Computed values

Calculations on D1a MoNi4 with DFT (r2SCAN) yield a bulk modulus K of 249 GPa.
With r2SCAN+rVV10, we obtain for C12H8Cl2N4Pd [P21/c] a first-neighbor distance r(C–H) of 1.08 Å, a first-neighbor distance r(C–N) of 1.16 Å, a nearest-neighbour spacing d(C–C) of 1.38 Å, a first-neighbor distance r(Pd–N) of 2.01 Å and a first-neighbor distance r(Pd–Cl) of 2.32 Å.